{"compound": "a-Te49Ge37Sb14", "method": "r2SCAN+rVV10", "remark": "a learned potential made the glass; this method failed its lab check; its conductivities tend to be low", "thermal conductivity (Allen-Feldman, 600 K) [W/m·K]": 0.161}